Computed values

According to PBEsol+DMFT, a (100) film of Co3Si (about 8 Å thick, with Fe for the outermost Co) has a maximum equal-time d-shell moment of 2.543 μB.